Crystal & Case & Theory & Remark & Result \\
\hline
α-cristobalite SiO2(101) with 4.9 single silanols per nm² & W atom (in F4HW; bonded to H and 4 F, and to 2 O of the surface) of the adsorbed product of the step O-WF5* + Si2H6 → O-WHF4* + SiH2(SiH3)F (earlier: WF6 binds at O-H and loses F as HF), coverage 0.61 per nm² & r2SCAN ΔSCF on r2SCAN+rVV10 geometries & its lab check passed, but had no case like this; its calibration, in a metal, may not carry over; the product may have lower forms; less sure, as electrons probably drifted into a level that the hole pulls down; functionals disagree widely; less sure for a transition metal in a compound & W 4f7/2 core-level binding energy (CLBE, from the surface's pre-adsorption vacuum level, aligned to one measured peak) 42.69 eV \\
amorphous InGaZnO4 (cooled at 3 K/ps) & Ga atom (bonded to 4 O; 2.78 Å from the defect) at an O vacancy holding one H (charge -1; as H on metal; the missing O was bonded to 3 In; nearest metals In at 1.9 Å, In at 1.9 Å, In at 2.0 Å, Zn at 2.9 Å and Ga at 3.5 Å) & DFT (r2SCAN) & such values missed their lab check; a learned potential made the glass; metals trap two of the electrons, and in HSE06 such forms are almost never as stable as charge +1; includes a lasting rearrangement of the glass & gallium-71 quadrupolar coupling C_Q 16.1 MHz; quadrupolar asymmetry 0.55 \\